According to LAK on r2SCAN geometries, an O atom (bonded to 4 In; to 3 In without the defect; 3.97 Å from the defect) at interstitial H (charge -1; as H on metal; nearest metals Ga at 1.5 Å, In at 2.3 Å, Ga at 3.4 Å, Ga at 3.7 Å and Zn at 3.8 Å) in non-crystalline In–Ga–Zn oxide with [In]:[Ga]:[Zn] = 3:2:1 (remark: such values missed their lab check; a learned potential made the glass; usually not the lowest form at this charge; includes a lasting rearrangement of the glass; the sign means little, as η is near 1) has a NQCC C_Q for ¹⁷O of -2.34 MHz.